DFT-PBEsol gives the band of the rock of CH3 bonded to C (mixed with the C-C stretch of CH3 bonded to C; rock of CH3 bonded to N; the 4th highest in wavenumber of 4 such; 2 modes per cell) at the reacting site after the step Hf(NEtMe)4 → Hf(NEtMe)3* + NEtMe* on p(2×2) asymmetric-dimer phase of bare Si(100) (1.2 nm² per periodic cell) (remark: not checked against measurements; the product may have lower forms; rough, from few k-points) an absolute IR intensity A per cell (E ∥ surface, both directions summed) of 74 km/mol. rev-vdW-DF2 predicts that the band of the bend of OH bonded to Si (one mode per cell) at the reacting site after the step O-H* + InMe3 → O-InMe2* + CH4 on α-cristobalite SiO$_2$(101) surface with 4.9 single silanol groups per nm² (1.6 nm² per periodic cell) (remark: not checked against measurements; the product may have lower forms) has an IR intensity per cell with the field normal to the surface of 29 km/mol.